Calculated properties

compound  symmetry  system  theory  remark  result
InGaZnO4  P2/m  complex of aluminum incorporated on the gallium sublattice and the fluorine interstitial, with its cations ordered, net spin 1 μB at charge 0 and 0 μB at charge -1  HISS  the carrier changes its orbital on the way; such barriers missed their lab check, and real ones can be far lower  classical capture barrier from the configuration-coordinate curves (electron capture at charge 0) 0.18 eV; Marcus capture barrier (electron capture at charge 0) 0.19 eV; Marcus capture barrier (hole capture at charge -1) 0.00 eV
monoclinic Ga2O3  -  complex of hafnium incorporated on the gallium sublattice and the gallium vacancy, on the Ga site with 4 O neighbours at a mean 1.84 Å and the Ga site with 4 O neighbours at a mean 1.84 Å, net spin 1 μB at charge -1 and 0 μB at charge -2, in a metastable form at charge -2  DD-r2SCAN  it has rearranged away from the named sites; one charge is never the lowest (negative U); such barriers missed their lab check, and real ones can be far lower  classical capture barrier from the configuration-coordinate curves (electron capture at charge -1) 0.22 eV; Marcus capture barrier (electron capture at charge -1) 0.23 eV
Si  -  complex of substitutional arsenic and the chlorine interstitial, net spin 1 μB at charge +1 and 0 μB at charge 0, in a metastable form at charge +1  r²SCAN  it has rearranged away from the named sites; one charge is never the lowest (negative U); one charge would lose its carrier to a band; such barriers missed their lab check, and real ones can be far lower  classical capture barrier from the configuration-coordinate curves (hole capture at charge 0) 0.08 eV
4H-SiC  -  complex of phosphorus incorporated on the carbon sublattice and titanium incorporated on the silicon sublattice, on the quasi-cubic site of C and the quasi-cubic site of Si, net spin 0 μB at charge +1 and 1 μB at charge 0  HSE  from an extrapolated curve; such barriers missed their lab check, and real ones can be far lower  classical capture barrier from the configuration-coordinate curves (electron capture at charge +1) 0.12 eV
monoclinic HfO2  P21/c  Si on Hf's site next to a vacancy of O, on the O site with 3 Hf neighbours at a mean 2.08 Å, net spin 0 μB at charge -2 and 1 μB at charge -3, in a metastable form at charge -3  HISS  a lower electronic state was found; it has rearranged away from the named sites; one charge is never the lowest (negative U); such barriers missed their lab check, and real ones can be far lower  classical capture barrier from the configuration-coordinate curves (electron capture at charge -2) 0.11 eV; Marcus capture barrier (electron capture at charge -2) 0.12 eV
monoclinic ZrO2  P21/c  platinum incorporated on the zirconium sublattice, net spin 0 μB at charge 0 and 1 μB at charge -1  HISS  one charge is never the lowest (negative U); from an extrapolated curve; such barriers missed their lab check, and real ones can be far lower  classical capture barrier from the configuration-coordinate curves (electron capture at charge 0) 0.10 eV
sapphire (Al2O3)  -  gold incorporated on the aluminum sublattice, net spin 1 μB at charge -1 and 0 μB at charge -2  r²SCAN  the carrier changes its orbital on the way; from an extrapolated curve; such barriers missed their lab check, and real ones can be far lower  classical capture barrier from the configuration-coordinate curves (hole capture at charge -2) 0.85 eV
HfZrO4  Pc  nitrogen incorporated on the oxygen sublattice, on the O site with 2 Hf + 2 Zr neighbours at a mean 2.19 Å, and after taking an electron on the O site with 2 Hf + 2 Zr neighbours at a mean 2.19 Å, net spin 0 μB at charge +5 and 1 μB at charge +4, in a metastable form at charge +4  HSE  it has rearranged away from the named sites; one charge is never the lowest (negative U); an unsure charge correction; the carrier changes its orbital on the way; a lower structure may be missing; the host also self-traps holes; such barriers missed their lab check, and real ones can be far lower  classical capture barrier from the configuration-coordinate curves (hole capture at charge +4) 1.86 eV; Marcus capture barrier (hole capture at charge +4) 1.32 eV
zinc-blende GaAs  F-43m  F on As's site, net spin 0 μB at charge +2 and 1 μB at charge +1  HSE  one charge is never the lowest (negative U); from an extrapolated curve; such barriers missed their lab check, and real ones can be far lower  classical capture barrier from the configuration-coordinate curves (hole capture at charge +1) 0.03 eV
MgO  -  lithium incorporated on the magnesium sublattice, net spin 1 μB at charge 0 and 0 μB at charge -1  DD-r2SCAN  from an extrapolated curve; such barriers missed their lab check, and real ones can be far lower  classical capture barrier from the configuration-coordinate curves (hole capture at charge -1) 0.00 eV; Marcus capture barrier (hole capture at charge -1) 0.00 eV
cubic Y2O3  -  antimony incorporated on the yttrium sublattice, on the Y site with 6 O neighbours at a mean 2.28 Å, net spin 0 μB at charge 0 and 1 μB at charge -1, in a metastable form at charge 0  HSE  one charge is never the lowest (negative U); the carrier changes its orbital on the way; one vibration describes it poorly; from an extrapolated curve; such barriers missed their lab check, and real ones can be far lower  classical capture barrier from the configuration-coordinate curves (electron capture at charge 0) 0.14 eV; Marcus capture barrier (electron capture at charge 0) 0.10 eV
quartz (SiO2)  P3221  complex of phosphorus incorporated on the silicon sublattice and the silicon vacancy, net spin 1 μB at charge -2 and 0 μB at charge -3, in a metastable form at charge -2  HISS  one charge is never the lowest (negative U); an unsure charge correction; such barriers missed their lab check, and real ones can be far lower  classical capture barrier from the configuration-coordinate curves (electron capture at charge -2) 0.71 eV; Marcus capture barrier (electron capture at charge -2) 0.63 eV
zinc-blende ZnS  F-43m  vanadium (V, which isn't a vacancy) on Zn's site, net spin 2 μB at charge +1 and 3 μB at charge 0  HISS  from an extrapolated curve; such barriers missed their lab check, and real ones can be far lower  classical capture barrier from the configuration-coordinate curves (electron capture at charge +1) 1.21 eV
beta-Si3N4  P63/m  C on Si's site next to C on Si's site, net spin 1 μB at charge +1 and 0 μB at charge 0, in a metastable form at charge +1  HSE  the pair isn't bound at some charges; such barriers missed their lab check, and real ones can be far lower  classical capture barrier from the configuration-coordinate curves (hole capture at charge 0) 0.00 eV; Marcus capture barrier (hole capture at charge 0) 0.01 eV
rutile TiO2  P42/mnm  gold incorporated on the titanium sublattice, net spin 1 μB at charge 0 and 0 μB at charge -1, in a metastable form at charge 0 and -1  DD-r2SCAN  one charge is never the lowest (negative U); depends on the cell's size; a lower state was found; such barriers missed their lab check, and real ones can be far lower  classical capture barrier from the configuration-coordinate curves (electron capture at charge 0) 0.32 eV; Marcus capture barrier (electron capture at charge 0) 0.24 eV
wurtzite ZnO  P63mc  Ag on Zn's site next to a vacancy of Zn, net spin 1 μB at charge -2 and 0 μB at charge -3  DD-r2SCAN  the pair isn't bound at some charges; such barriers missed their lab check, and real ones can be far lower  classical capture barrier from the configuration-coordinate curves (electron capture at charge -2) 0.06 eV; Marcus capture barrier (electron capture at charge -2) 0.05 eV
GaN  -  complex of iron incorporated on the gallium sublattice and the nitrogen self-interstitial, net spin 4 μB at charge 0 and 3 μB at charge -1  HSE  such barriers missed their lab check, and real ones can be far lower  classical capture barrier from the configuration-coordinate curves (electron capture at charge 0) 0.01 eV; Marcus capture barrier (electron capture at charge 0) 0.01 eV; Marcus capture barrier (hole capture at charge -1) 2.27 eV
AlN  -  selenium incorporated on the nitrogen sublattice, net spin 0 μB at charge +1 and 1 μB at charge 0  r²SCAN  from an extrapolated curve; such barriers missed their lab check, and real ones can be far lower  classical capture barrier from the configuration-coordinate curves (electron capture at charge +1) 0.17 eV; Marcus capture barrier (electron capture at charge +1) 0.17 eV; Marcus capture barrier (hole capture at charge 0) 2.09 eV